Computed values

the third transition state (TS3) in the mechanism by which H3PO4 breaks the Zr–O bond of Zr(OH)3-OZr(OH)3 (a cluster representing ZrO2) in water (4 further explicit waters, etchant at 1 mol/L, a path on which the metal first binds the new group; at this point: Zr-O breaks) was studied in ωB97M-V/SMD//B3LYP-D4, where its Zr(central)–O(leaving) Wiberg index equals 0.06, its partial charge on the central Zr from IAO population analysis equals 1.80 e and its IAO atomic charge on the departing O atom equals -0.71 e.